r2SCAN+rVV10 gives Fm-3m HoAs(100) on Pm-3m LaCd(100) an ideal work of separation (W_sep) of 1.50 J/m², a shortest film–substrate distance of 2.96 Å and a contact potential difference of 1.21 eV.